First-principles data

diamond cubic Si (Fd-3m), interstitial Ti, charge +1, spin 3/2, about Td symmetry; PBEsol on HSE06 geometries; net unpaired spin on all silicon atoms combined: 1.91 electrons; net unpaired spin on all titanium atoms combined: 1.09 electrons